{"formula": "Mg4PdAu2", "sg": "R-3m", "case": "(0001) surface, 14.6 Å film", "xc": "HSE06", "work function [eV]": 3.49}
{"formula": "HfZn₈", "sg": "I4/mmm", "case": "(100) surface plane, 8.3 Å thin film", "xc": "HSE06", "work function [eV]": 4.25}
{"formula": "Sc₂MnGe₂", "sg": "P4/mbm", "case": "(100) surface plane, 6.5 Å thin film", "xc": "r²SCAN+rVV10", "remark": "not the ground state", "work function [eV]": 3.35}
{"formula": "IrNi3B2", "sg": "C2/m", "case": "(110) surface, 10.1 Å film", "xc": "HSE06", "work function [eV]": 5.12}
{"formula": "La₅Ag₄Cu", "sg": "P4/mmm", "case": "(101) surface plane, 10.8 Å thin film", "xc": "vdW-DF-cx", "work function [eV]": 2.51}
{"formula": "NbRhAu", "sg": "I4mm", "case": "(110) surface plane, 11.9 Å thin film", "xc": "LDA", "work function [eV]": 4.91}
{"formula": "Au₂Al", "sg": "Fm3̄m", "case": "(110) surface plane, 17.0 Å thin film", "xc": "HSE06", "remark": "doubtful", "work function [eV]": 4.56}
{"formula": "Au2AgZn", "sg": "P4/mmm", "case": "(110) surface, 6.3 Å film", "xc": "r²SCAN+SOC", "work function [eV]": 4.57}
{"formula": "CaMg₃Zn", "sg": "P2₁/m", "case": "(010) surface plane, 8.5 Å thin film", "xc": "vdW-DF-cx", "work function [eV]": 2.68}
{"formula": "Mg2ZnSi", "sg": "Amm2", "case": "(010) surface, 5.8 Å film", "xc": "HISS", "work function [eV]": 4.17}
{"formula": "WRh₃", "sg": "P6₃/mmc", "case": "(101̄0) surface plane, 9.4 Å thin film", "xc": "r²SCAN+SOC", "work function [eV]": 4.84}
{"formula": "Sc₃BiTe₂", "sg": "Immm", "case": "(001) surface plane, 6.2 Å thin film", "xc": "PBEsol", "work function [eV]": 3.23}
{"formula": "Ti4Ru", "sg": "R-3m", "case": "(10-10) surface, 7.7 Å film", "xc": "HSE06", "work function [eV]": 3.44}
{"formula": "Ti2InGa", "sg": "P4/mmm", "case": "(110) surface, 6.1 Å film", "xc": "r²SCAN+D3(BJ)", "work function [eV]": 4.18}
{"formula": "ZrGa₂Al₃", "sg": "C2/c", "case": "(001) surface plane, 11.7 Å thin film", "xc": "HSE06", "work function [eV]": 4.06}
{"formula": "TiMoSi₄", "sg": "C2/m", "case": "(100) surface plane, 13.5 Å thin film", "xc": "rev-vdW-DF2", "work function [eV]": 4.71}
{"formula": "Au₂AgAl", "sg": "P4/mmm", "case": "(110) surface plane, 8.7 Å thin film", "xc": "LDA", "work function [eV]": 4.94}
{"formula": "La₆GaSb₂", "sg": "P6̄2m", "case": "(101̄0) surface plane, 14.7 Å thin film", "xc": "HSE06", "work function [eV]": 2.84}
{"formula": "TiNb", "case": "(110) film, about 14 Å thick, with zinc in place of the outermost niobium", "xc": "PBEsol", "work function [eV]": 3.73}
{"formula": "AgCu₇", "sg": "P4/mmm", "case": "(110) surface plane, 9.2 Å thin film", "xc": "r²SCAN+D3(BJ)", "work function [eV]": 4.39}
{"formula": "CrRh₄", "case": "(110) film, film thickness ~13 Å, {210}-oriented with respect to the parent cubic axes, Co in place of the outermost Rh", "xc": "PBEsol", "work function [eV]": 4.67}
{"formula": "TiPt7", "sg": "I4/mmm", "case": "(100) surface, 7.8 Å film", "xc": "LDA", "work function [eV]": 5.47}
{"formula": "TaPt₈", "sg": "I4/mmm", "case": "(110) surface plane, 11.8 Å thin film", "xc": "HSE06", "work function [eV]": 5.34}
{"formula": "PdGeS3", "case": "Au substituting for Pd in a sheet, 1 in 4", "xc": "MGGAC", "remark": "doubtful", "work function [eV]": 5.24}
{"formula": "CaZn₂Si₂", "sg": "I4/mmm", "case": "(100) surface plane, 6.3 Å thin film", "xc": "HSE06", "work function [eV]": 4.13}
{"formula": "LaYSeS", "sg": "R3m", "case": "(11-20) surface, 8.0 Å film", "xc": "PBEsol", "work function [eV]": 2.64}
{"formula": "MgPt₂Al", "sg": "P4/mmm", "case": "(110) surface plane, 6.1 Å thin film", "xc": "PBEsol", "work function [eV]": 4.45}
{"formula": "Zr₂V₃Pt", "sg": "P6₃/mmc", "case": "(101̄0) surface plane, 8.8 Å thin film", "xc": "HSE06", "work function [eV]": 3.54}
{"formula": "IrAl₃", "sg": "Cmcm", "case": "(001) surface plane, 16.9 Å thin film", "xc": "MS-B86bl", "work function [eV]": 4.23}
{"formula": "ScPd₄Au", "sg": "Cmmm", "case": "(100) surface plane, 8.0 Å thin film", "xc": "PBEsol", "work function [eV]": 4.67}
{"formula": "Sr₂CaGa₂Ge₂", "sg": "Immm", "case": "(010) surface plane, 6.9 Å thin film", "xc": "r2SCAN", "work function [eV]": 3.41}
{"formula": "Sc₄TiIn₅", "sg": "P4/mmm", "case": "(110) surface plane, 8.8 Å thin film", "xc": "PBEsol", "work function [eV]": 3.84}